1. missing nitrogen atom with 2 added hydrogen atoms near the GaN(0001)/Al2O3 interface, 0.9 Å inside GaN from interface 2, Al2O3/GaN on the (000-1) N face: HISS (remark: one site in one model; includes a wider rearrangement of the stack; the defect moves or rebonds away from this site; an unsure charge correction; the passivant doesn't stay bonded at the defect; not checked against measurements) binding energy vs. 2 free H atoms (bound if > 0), Fermi energy at the valence-band maximum of GaN 8.04 eV